Compound; Space group; Theory; Calculated least direct gap [eV]
Tl3VSe2S2; Fmm2, no. 42; HSE06 hybrid DFT; 2.05
LiTlSnF6; P312, no. 149; HSE06 hybrid DFT; 5.52